{"formula": "Zr5Pb3Si", "sg": "P63/mcm", "case": "r2SCAN structure", "xc": "LAK + Boltzmann transport with a constant mean free path", "remark": "the same calculation in r2SCAN missed its lab check; the mean Hall coefficient's sign depends on the scattering that is assumed", "ordinary weak-field Hall coefficient at 295 K (negative if electron-like) (field along a) [×10⁻¹⁰ m³/C]": 0.444, "ordinary weak-field Hall coefficient at 295 K (negative if electron-like) (field along c) [×10⁻¹⁰ m³/C]": 3.49, "ordinary weak-field Hall coefficient at 295 K (negative if electron-like) (averaged over directions) [×10⁻¹⁰ m³/C]": 1.46}
{"formula": "BaAlGeF", "sg": "P4/nmm, #129", "case": "r2SCAN structure", "xc": "PBEsol + Boltzmann transport with a constant relaxation time", "remark": "the same calculation in r2SCAN missed its lab check on Hall coefficients for a constant mean free path; the mean Hall coefficient's sign depends on the scattering that is assumed; may not be converged; so anisotropic that a polycrystal's value can lie far from the mean; numerically unsure, as it hardly conducts in one direction", "ordinary weak-field Hall coefficient at 295 K (negative if electron-like) (field along a) [×10⁻¹⁰ m³/C]": -57.5, "ordinary weak-field Hall coefficient at 295 K (negative if electron-like) (field along c) [×10⁻¹⁰ m³/C]": 9.20, "ordinary weak-field Hall coefficient at 295 K (negative if electron-like) (averaged over directions) [×10⁻¹⁰ m³/C]": -35.2}
{"formula": "LaPt₄In", "sg": "F4̄3m, #216", "case": "r2SCAN structure", "xc": "HSE06 + Boltzmann transport with a constant mean free path", "remark": "the same calculation in r2SCAN missed its lab check; the mean Hall coefficient's sign depends on the scattering that is assumed", "ordinary weak-field Hall coefficient at 295 K (negative if electron-like) [×10⁻¹⁰ m³/C]": -0.894}
{"formula": "Hg₃NbF₆", "sg": "P3̄1m, #162", "case": "r2SCAN structure", "xc": "r²SCAN + Boltzmann transport with a constant relaxation time", "remark": "this method missed its lab check on Hall coefficients for a constant mean free path; without dispersion, so weakly bound layers or chains may lie too far apart; the mean Hall coefficient's sign depends on the scattering that is assumed; may not be converged; so anisotropic that a polycrystal's value can lie far from the mean; numerically unsure, as it hardly conducts in one direction", "ordinary weak-field Hall coefficient at 295 K (negative if electron-like) (field along a) [×10⁻¹⁰ m³/C]": 1.26, "ordinary weak-field Hall coefficient at 295 K (negative if electron-like) (field along c) [×10⁻¹⁰ m³/C]": -2.13, "ordinary weak-field Hall coefficient at 295 K (negative if electron-like) (averaged over directions) [×10⁻¹⁰ m³/C]": 0.132}
{"formula": "La₃GaBr₃", "sg": "Pm3̄m, #221", "case": "r2SCAN structure", "xc": "LAK + Boltzmann transport with a constant mean free path", "remark": "the same calculation in r2SCAN missed its lab check; without dispersion, so weakly bound layers or chains may lie too far apart", "ordinary weak-field Hall coefficient at 295 K (negative if electron-like) [×10⁻¹⁰ m³/C]": -11.2}
{"formula": "Ca₄Rh₃H₁₂", "sg": "Im3̄m, #229", "case": "r2SCAN structure", "xc": "r²SCAN with spin–orbit coupling + Boltzmann transport with a constant mean free path", "remark": "the same calculation in r2SCAN missed its lab check; the mean Hall coefficient's sign depends on the scattering that is assumed", "ordinary weak-field Hall coefficient at 295 K (negative if electron-like) [×10⁻¹⁰ m³/C]": -0.923}
{"formula": "α-tungsten carbide", "case": "r2SCAN structure", "xc": "PBEsol + Boltzmann transport with a constant mean free path", "remark": "the same calculation in r2SCAN missed its lab check", "ordinary weak-field Hall coefficient at 295 K (negative if electron-like) (field along a) [×10⁻¹⁰ m³/C]": 7.61, "ordinary weak-field Hall coefficient at 295 K (negative if electron-like) (field along c) [×10⁻¹⁰ m³/C]": 11.8, "ordinary weak-field Hall coefficient at 295 K (negative if electron-like) (averaged over directions) [×10⁻¹⁰ m³/C]": 9.01}
{"formula": "CsCl-type LiTl", "xc": "r²SCAN + Boltzmann transport with electron-phonon scattering", "remark": "this method missed its lab check on Hall coefficients for a constant mean free path; may not be converged; the phonons aren't converged", "ordinary weak-field Hall coefficient at 295 K (negative if electron-like) [×10⁻¹⁰ m³/C]": -0.101, "phonon-limited Hall mobility at 295 K [cm²/(V s)]": 0.84}
{"formula": "Pd₅AgP", "sg": "P4/mmm, #123", "case": "r2SCAN structure", "xc": "r²SCAN with spin–orbit coupling + Boltzmann transport with a constant mean free path", "remark": "the same calculation in r2SCAN missed its lab check", "ordinary weak-field Hall coefficient at 295 K (negative if electron-like) (field along a) [×10⁻¹⁰ m³/C]": -2.51, "ordinary weak-field Hall coefficient at 295 K (negative if electron-like) (field along c) [×10⁻¹⁰ m³/C]": -0.369, "ordinary weak-field Hall coefficient at 295 K (negative if electron-like) (averaged over directions) [×10⁻¹⁰ m³/C]": -1.79}
{"formula": "CaNiGe₂", "sg": "Cmcm, #63", "case": "r2SCAN structure, axes c < a < b", "xc": "LAK + Boltzmann transport with a constant relaxation time", "remark": "the same calculation in r2SCAN missed its lab check on Hall coefficients for a constant mean free path; a component's sign depends on the scattering that is assumed", "ordinary weak-field Hall coefficient at 295 K (negative if electron-like) (field along a) [×10⁻¹⁰ m³/C]": 2.33, "ordinary weak-field Hall coefficient at 295 K (negative if electron-like) (field along b) [×10⁻¹⁰ m³/C]": 0.459, "ordinary weak-field Hall coefficient at 295 K (negative if electron-like) (field along c) [×10⁻¹⁰ m³/C]": 0.793, "ordinary weak-field Hall coefficient at 295 K (negative if electron-like) (averaged over directions) [×10⁻¹⁰ m³/C]": 1.20}
{"formula": "La4C2Br5", "sg": "Immm", "case": "r2SCAN structure, axes a < b < c", "xc": "PBEsol + Boltzmann transport with a constant mean free path", "remark": "the same calculation in r2SCAN missed its lab check; without dispersion, so weakly bound layers or chains may lie too far apart; a component's sign depends on the scattering that is assumed; may not be converged; so anisotropic that a polycrystal's value can lie far from the mean; numerically unsure, as it hardly conducts in one direction", "ordinary weak-field Hall coefficient at 295 K (negative if electron-like) (field along a) [×10⁻¹⁰ m³/C]": 36.9, "ordinary weak-field Hall coefficient at 295 K (negative if electron-like) (field along b) [×10⁻¹⁰ m³/C]": -39.5, "ordinary weak-field Hall coefficient at 295 K (negative if electron-like) (field along c) [×10⁻¹⁰ m³/C]": -18.3, "ordinary weak-field Hall coefficient at 295 K (negative if electron-like) (averaged over directions) [×10⁻¹⁰ m³/C]": -6.96}
{"formula": "CaNi2P2", "sg": "I4/mmm", "case": "r2SCAN structure", "xc": "HSE06 + Boltzmann transport with a constant relaxation time", "remark": "the same calculation in r2SCAN missed its lab check on Hall coefficients for a constant mean free path", "ordinary weak-field Hall coefficient at 295 K (negative if electron-like) (field along a) [×10⁻¹⁰ m³/C]": -0.426, "ordinary weak-field Hall coefficient at 295 K (negative if electron-like) (field along c) [×10⁻¹⁰ m³/C]": -0.018, "ordinary weak-field Hall coefficient at 295 K (negative if electron-like) (averaged over directions) [×10⁻¹⁰ m³/C]": -0.290}
{"formula": "A15 Nb₃Os", "sg": "Pm3̄n, #223", "case": "r2SCAN structure", "xc": "r²SCAN with spin–orbit coupling + Boltzmann transport with a constant mean free path", "remark": "the same calculation in r2SCAN missed its lab check", "ordinary weak-field Hall coefficient at 295 K (negative if electron-like) [×10⁻¹⁰ m³/C]": 0.604}
{"formula": "lanthanum nickel borocarbide", "sg": "I4/mmm, #139", "case": "r2SCAN structure", "xc": "PBEsol + Boltzmann transport with a constant mean free path", "remark": "the same calculation in r2SCAN missed its lab check; a component's sign depends on the scattering that is assumed", "ordinary weak-field Hall coefficient at 295 K (negative if electron-like) (field along a) [×10⁻¹⁰ m³/C]": -1.25, "ordinary weak-field Hall coefficient at 295 K (negative if electron-like) (field along c) [×10⁻¹⁰ m³/C]": 0.002, "ordinary weak-field Hall coefficient at 295 K (negative if electron-like) (averaged over directions) [×10⁻¹⁰ m³/C]": -0.832}
{"formula": "Sc₃As₂", "sg": "Pnma, #62", "case": "r2SCAN structure, axes b < a < c", "xc": "r²SCAN + Boltzmann transport with a constant mean free path", "remark": "this method missed its lab check; the mean Hall coefficient's sign depends on the scattering that is assumed; the bands' parts of the mean Hall coefficient nearly cancel, so unequal scattering could change even its sign; so anisotropic that a polycrystal's value can lie far from the mean", "ordinary weak-field Hall coefficient at 295 K (negative if electron-like) (field along a) [×10⁻¹⁰ m³/C]": -2.82, "ordinary weak-field Hall coefficient at 295 K (negative if electron-like) (field along b) [×10⁻¹⁰ m³/C]": 5.31, "ordinary weak-field Hall coefficient at 295 K (negative if electron-like) (field along c) [×10⁻¹⁰ m³/C]": -4.11, "ordinary weak-field Hall coefficient at 295 K (negative if electron-like) (averaged over directions) [×10⁻¹⁰ m³/C]": -0.539}
{"formula": "Ti₃Rh₅", "sg": "Pbam, #55", "case": "r2SCAN structure, axes c < a < b", "xc": "PBEsol + Boltzmann transport with a constant mean free path", "remark": "the same calculation in r2SCAN missed its lab check", "ordinary weak-field Hall coefficient at 295 K (negative if electron-like) (field along a) [×10⁻¹⁰ m³/C]": 4.24, "ordinary weak-field Hall coefficient at 295 K (negative if electron-like) (field along b) [×10⁻¹⁰ m³/C]": 0.483, "ordinary weak-field Hall coefficient at 295 K (negative if electron-like) (field along c) [×10⁻¹⁰ m³/C]": 4.70, "ordinary weak-field Hall coefficient at 295 K (negative if electron-like) (averaged over directions) [×10⁻¹⁰ m³/C]": 3.14}